formula, space group, method, result, experiment
CuGeTeCl, P3m1, r2SCAN, calculated density 4.92 g/cm³; crystal binding energy relative to isolated atoms 3.13 eV atom⁻¹, -
CsNaBa2I4, P21/c, r2SCAN+rVV10, calculated density 4.41 g/cm³; decomposition energy ΔE_d (compound minus competing phases) 58 meV/atom; crystal binding energy relative to isolated atoms 3.09 eV atom⁻¹, -
Tl2PbCdSe4, I-42m, r2SCAN+rVV10, calculated density 7.73 g/cm³; decomposition energy ΔE_d (compound minus competing phases) 84 meV/atom; crystal binding energy relative to isolated atoms 2.94 eV atom⁻¹, -
LaAc3Fe4O12, Im-3, r2SCAN+U, calculated density 8.20 g/cm³; decomposition energy ΔE_d (compound minus competing phases) 24 meV/atom, -
La3IrO7, Cmcm, r2SCAN+rVV10, calculated density 7.61 g/cm³; decomposition energy ΔE_d (compound minus competing phases) -16 meV/atom; crystal binding energy relative to isolated atoms 6.57 eV atom⁻¹, -
TbReSi2, Cmcm, PBE, calculated density 9.19 g/cm³; decomposition energy ΔE_d (compound minus competing phases) 105 meV/atom; total DOS at the Fermi energy 0.53 per eV per atom, -
NaVTeO6, Ima2, r2SCAN, calculated density 3.95 g/cm³; decomposition energy ΔE_d (compound minus competing phases) 36 meV/atom; crystal binding energy relative to isolated atoms 4.56 eV atom⁻¹, -
Ti6BiSb, P-4m2, PBE, calculated density 7.03 g/cm³; decomposition energy ΔE_d (compound minus competing phases) 16 meV/atom; crystal binding energy relative to isolated atoms 4.86 eV atom⁻¹; total DOS at the Fermi energy 1.91 per eV per atom, -
Ni2ZrSb, P63/mmc, PBE, calculated density 8.49 g/cm³; decomposition energy ΔE_d (compound minus competing phases) -15 meV/atom; crystal binding energy relative to isolated atoms 5.16 eV atom⁻¹; total DOS at the Fermi energy 0.77 per eV per atom, -
TiNbVAl, F-43m, r2SCAN, calculated density 5.59 g/cm³; decomposition energy ΔE_d (compound minus competing phases) 2 meV/atom; crystal binding energy relative to isolated atoms 5.13 eV atom⁻¹; total DOS at the Fermi energy 0.33 per eV per atom, "TiNbVAl (bcc, Im-3m): density 5.5 g/cm³"
EuCN2, R-3m, r2SCAN+rVV10, calculated density 4.90 g/cm³; decomposition energy ΔE_d (compound minus competing phases) -110 meV/atom; crystal binding energy relative to isolated atoms 5.89 eV atom⁻¹; total DOS at the Fermi energy 0.04 per eV per atom, -
PaTaO5, C2/c, r2SCAN, calculated density 8.22 g/cm³; decomposition energy ΔE_d (compound minus competing phases) -10 meV/atom; crystal binding energy relative to isolated atoms 7.53 eV atom⁻¹, -
vacancy-ordered double perovskite Cs2PdI6, -, r2SCAN+rVV10, calculated density 5.23 g/cm³; decomposition energy ΔE_d (compound minus competing phases) -27 meV/atom; crystal binding energy relative to isolated atoms 2.58 eV atom⁻¹, -
EuGa2H8, I-4, r2SCAN, calculated density 3.58 g/cm³; decomposition energy ΔE_d (compound minus competing phases) 67 meV/atom; crystal binding energy relative to isolated atoms 2.59 eV atom⁻¹, -
MgSiPoTe4, I-4, r2SCAN+rVV10, calculated density 5.60 g/cm³; decomposition energy ΔE_d (compound minus competing phases) 21 meV/atom; crystal binding energy relative to isolated atoms 3.05 eV atom⁻¹, -
TiTaOs2, P4/mmm, PBE, calculated density 16.28 g/cm³; crystal binding energy relative to isolated atoms 8.03 eV atom⁻¹; total DOS at the Fermi energy 0.83 per eV per atom, -
double perovskite La2MgMnO6, -, r2SCAN+U, calculated density 6.43 g/cm³, -
Ba12Ho7AlO24, P2, HSE06, calculated density 6.85 g/cm³; decomposition energy ΔE_d (compound minus competing phases) 71 meV/atom, -
Mn3B10, C2/m, r2SCAN, calculated density 4.74 g/cm³; decomposition energy ΔE_d (compound minus competing phases) 26 meV/atom; crystal binding energy relative to isolated atoms 5.74 eV atom⁻¹; total DOS at the Fermi energy 0.08 per eV per atom, -
ScBe2Ge2, P-3m1, r2SCAN, calculated density 4.37 g/cm³; crystal binding energy relative to isolated atoms 4.13 eV atom⁻¹; total DOS at the Fermi energy 0.33 per eV per atom, -
Pb3S2I2, R-3m, rev-vdW-DF2, calculated density 6.85 g/cm³; decomposition energy ΔE_d (compound minus competing phases) 13 meV/atom, -
KCr3S5, C2/m, r2SCAN, calculated density 3.36 g/cm³; crystal binding energy relative to isolated atoms 4.06 eV atom⁻¹, -
Nd2Co2SiC, Immm, PBE, calculated density 6.94 g/cm³; decomposition energy ΔE_d (compound minus competing phases) -14 meV/atom; total DOS at the Fermi energy 0.83 per eV per atom, -
K3Mn2Cl7, I4/mmm, r2SCAN+U, calculated density 2.46 g/cm³; decomposition energy ΔE_d (compound minus competing phases) 14 meV/atom, "density 2.45 g/cm³ (K3Mn2Cl7 type, tetragonal, pycnometry)"
Gd2PdCd, Fm-3m, PBE, calculated density 8.96 g/cm³; decomposition energy ΔE_d (compound minus competing phases) 73 meV/atom; crystal binding energy relative to isolated atoms 3.49 eV atom⁻¹; total DOS at the Fermi energy 0.67 per eV per atom, -
Ti2VBr6, Pnn2, r2SCAN+rVV10, calculated density 4.55 g/cm³; crystal binding energy relative to isolated atoms 3.91 eV atom⁻¹, -
Li5Al3V2O10, P1, r2SCAN+U, calculated density 3.80 g/cm³; decomposition energy ΔE_d (compound minus competing phases) 37 meV/atom, -
Eu2NbMoN4, Pmma, PBE, calculated density 9.14 g/cm³; decomposition energy ΔE_d (compound minus competing phases) 40 meV/atom; crystal binding energy relative to isolated atoms 5.76 eV atom⁻¹; total DOS at the Fermi energy 0.73 per eV per atom, -
ScRuGe, P-62m, r2SCAN, calculated density 7.51 g/cm³; decomposition energy ΔE_d (compound minus competing phases) -119 meV/atom; crystal binding energy relative to isolated atoms 5.58 eV atom⁻¹; total DOS at the Fermi energy 0.28 per eV per atom, -
Li6Ge2C6Te5, R-3m, r2SCAN+rVV10, calculated density 4.18 g/cm³; decomposition energy ΔE_d (compound minus competing phases) 82 meV/atom; crystal binding energy relative to isolated atoms 4.52 eV atom⁻¹; total DOS at the Fermi energy 0.10 per eV per atom, -
Ra2VSi2O7Br, P4bm, r2SCAN+U, calculated density 5.97 g/cm³; decomposition energy ΔE_d (compound minus competing phases) 24 meV/atom, -
K3V3O8, P-3m1, r2SCAN+U, calculated density 3.25 g/cm³; decomposition energy ΔE_d (compound minus competing phases) -19 meV/atom, -